We ran r²SCAN-D4//ωB97X-D3(BJ) on the gas-phase DEA channel MnO(OH) + e⁻ → MnO⁻ + OH (remark: not checked against measurements) and found that its thermodynamic threshold (T = 0 K) is 2.34 eV.

When the gas-phase ion-pair formation e⁻ + Ru(allyl)Cl(CO)3 → Ru(allyl)Cl(CO)2⁻ + CO⁺ + e⁻ is calculated with r²SCAN-D4//ωB97X-D3(BJ) (remark: not checked against measurements), the thermodynamic threshold (T = 0 K) is 13.38 eV.

When the ion-pair process e⁻ + Mo(CO)2(NO) → [Mo(CO)(NO)]⁻ + [CO]⁺ + e⁻ (gas phase) is calculated with PBE0-D3(BJ)//ωB97X-D3(BJ) (remark: not checked against measurements), the thermodynamic threshold (T = 0 K) is 14.58 eV.

We ran ωB97M-V//ωB97X-D3(BJ) on the gas-phase EI fragmentation ReO2Br + e⁻ → [ReO2]⁺ + Br + 2e⁻ (remark: not checked against measurements; a ground state's spin is unsure) and found that its thermodynamic threshold (T = 0 K) is 13.41 eV.

We ran CCSD(T)//ωB97X-D3(BJ) on the gas-phase dissociative ionization e⁻ + InH3(SMe2) → InH2(SMe2) + H⁺ + 2 e⁻ (remark: not checked against measurements) and found that its thermodynamic threshold (T = 0 K) is 16.73 eV.

We ran CCSD(T)//ωB97X-D3(BJ) on the gas-phase EI fragmentation NbS2 + e⁻ → [NbS]⁺ + S + 2e⁻ (remark: not checked against measurements) and found that its thermodynamic threshold (T = 0 K) is 12.37 eV.

We ran B2GP-PLYP-D3(BJ)//ωB97X-D3(BJ) on the gas-phase dissociative ionization e⁻ + TaF5(py) → TaF5 + pyridine⁺ + 2 e⁻ (py: pyridine) (remark: not checked against measurements) and found that its thermodynamic threshold (T = 0 K) is 10.68 eV.

We ran B2GP-PLYP-D3(BJ)//ωB97X-D3(BJ) on the gas-phase dissociative electron attachment e⁻ + Si(NH2)(OMe) → Si(NH2) + OCH3⁻ (remark: not checked against measurements) and found that its thermodynamic threshold (T = 0 K) is 3.10 eV.

When the reaction Zn(OAc)(g) + e⁻ → Zn(g) + OAc⁺(g, rearranged) + 2e⁻ is calculated with CCSD(T)//ωB97X-D3(BJ) (remark: not checked against measurements), the thermodynamic threshold (T = 0 K) is 9.89 eV.

We ran CCSD(T)//ωB97X-D3(BJ) on the gas-phase dissociative ionization e⁻ + Hacnac → acnac⁺ (rearranged) + H + 2 e⁻ (parent molecule: 4-methylamino-3-penten-2-one, acnac: the neutral radical of the 4-methylamino-3-penten-2-onato ligand) and found that its thermodynamic threshold (T = 0 K) is 10.13 eV.

We ran B2GP-PLYP-D3(BJ)//ωB97X-D3(BJ) on electron ionization of gaseous Mo(CO)3(PF3) with neutral loss of Mo(CO)2(PF3) to leave CO⁺ and 2 free electrons (remark: not checked against measurements) and found that its thermodynamic threshold (T = 0 K) is 15.66 eV.

We ran r²SCAN-D4//ωB97X-D3(BJ) on the gas-phase dissociative ionization e⁻ + AlCl3(NH3) → AlCl3⁺ + NH3 + 2 e⁻ (remark: not checked against measurements) and found that its thermodynamic threshold (T = 0 K) is 12.72 eV.

When the gas-phase ion-pair formation e⁻ + SnMe3(GeH3) → SnMe2(GeH3)⁺ + CH3⁻ + e⁻ is calculated with B2GP-PLYP-D3(BJ)//ωB97X-D3(BJ) (remark: not checked against measurements), the thermodynamic threshold (T = 0 K) is 9.28 eV.

When the EI fragmentation CrH + e⁻ → H⁺ + Cr + 2e⁻ in the gas phase is calculated with r²SCAN-D4//ωB97X-D3(BJ) (remark: not checked against measurements), the thermodynamic threshold (T = 0 K) is 15.75 eV.

When the gas-phase ion-pair formation e⁻ + Mo(CO)3(CNMe) → Mo(CO)3⁺ + CNMe⁻ (as loosely held pieces) + e⁻ (CNMe: methyl isocyanide) is calculated with B2GP-PLYP-D3(BJ)//ωB97X-D3(BJ) (remark: not checked against measurements), the thermodynamic threshold (T = 0 K) is 10.31 eV.

When the gas-phase dissociative electron attachment e⁻ + InMe(O2CH) → In(O2CH) + CH3⁻ is calculated with PBE0-D3(BJ)//ωB97X-D3(BJ) (remark: not checked against measurements), the thermodynamic threshold (T = 0 K) is 0.81 eV.

We ran r²SCAN-D4//ωB97X-D3(BJ) on the gas-phase ion-pair formation e⁻ + BMe2(OtBu) → BMe(OtBu)⁺ + CH3⁻ + e⁻ (remark: not checked against measurements) and found that its thermodynamic threshold (T = 0 K) is 9.40 eV.

When the gas-phase dissociative electron attachment e⁻ + PCl2(NEtMe) → PCl(NEtMe) + Cl⁻ is calculated with r²SCAN-D4//ωB97X-D3(BJ) (remark: not checked against measurements), the thermodynamic threshold (T = 0 K) is -0.12 eV.

We ran ωB97M-V//ωB97X-D3(BJ) on the gas-phase dissociative electron attachment e⁻ + SeH(NMe2) → Se(NMe2) + H⁻ (remark: not checked against measurements) and found that its thermodynamic threshold (T = 0 K) is 1.95 eV.

We ran r²SCAN-D4//ωB97X-D3(BJ) on the gas-phase dissociative electron attachment e⁻ + SnCl2(NMe2) → SnCl2⁻ + NMe2 (remark: not checked against measurements) and found that its thermodynamic threshold (T = 0 K) is -0.56 eV.

We ran r²SCAN-D4//ωB97X-D3(BJ) on the gas-phase dissociative electron attachment e⁻ + GeCl2 → GeCl⁻ + Cl (remark: not checked against measurements) and found that its thermodynamic threshold (T = 0 K) is 2.72 eV.

When the gas-phase dissociative ionization e⁻ + PbH4 → PbH3 + H⁺ + 2 e⁻ is calculated with r²SCAN-D4//ωB97X-D3(BJ) (remark: not checked against measurements), the thermodynamic threshold (T = 0 K) is 16.34 eV.

When the dissociation of an isolated AlClBr2 molecule into AlBr2 and Cl⁻ upon capture of a free electron is calculated with B2GP-PLYP-D3(BJ)//ωB97X-D3(BJ) (remark: not checked against measurements), the thermodynamic threshold (T = 0 K) is 1.31 eV.

We ran ωB97M-V//ωB97X-D3(BJ) on the gas-phase dissociative electron attachment e⁻ + ZnMe(CH2SiMe3) → ZnMe + CH2SiMe3⁻ (remark: not checked against measurements) and found that its thermodynamic threshold (T = 0 K) is 2.34 eV.